According to DFT-r2SCAN, Ge₅Si₂C₃(11-20) [R3m, No. 160] (t_film = 5.2 Å) has an E_vac − EF of 4.75 eV.

According to DFT-r2SCAN, a neutral Ti vacancy in a sheet of TiSTe (under +1% of biaxial strain in its plane, 36-atom cell) (remark: doubtful) has an E_vac − EF of 5.59 eV.

At the DFT-PBE level, Ti₂CN(11-20) [P-3m1, No. 164] (t_film = 9.0 Å) shows an E_vac − EF of 3.41 eV.

According to DFT-PBEsol, AuCu3-type ScIn₃(111) [Pm-3m, No. 221] (t_film = 5.1 Å) has an E_vac − EF of 3.84 eV.

At the rev-vdW-DF2 level, Ag(0001) [R-3m, No. 166] (t_film = 21.8 Å) shows an E_vac − EF of 4.69 eV. As measured, Ag (Fm-3m) has a work function of 4.74 eV.

At the DFT-PBEsol level, the (010) surface of WPtNi [Imm2] (5.6 Å film) shows an E_vac − EF of 4.97 eV.

At the DFT-r2SCAN level, In(001) [Im-3m, No. 229] (t_film = 17.1 Å) shows an E_vac − EF of 3.82 eV. Experimentally, In (phase not stated) has a work function of 4.12 eV (polycrystal or average over low-index faces).

At the DFT-PBE level, a (100) surface slab of AgCu₂Sn (thickness ≈ 9 Å, indices referred to the ordered cell, Ta substituted for the outermost Sn) shows an E_vac − EF of 4.65 eV.